Co4PtAl5 (P4/mmm), -0.8% biaxial strain in the (001) plane | SevenNet-l3i5 (machine-learned potential) | atomic volume 12.1 Å³ per atom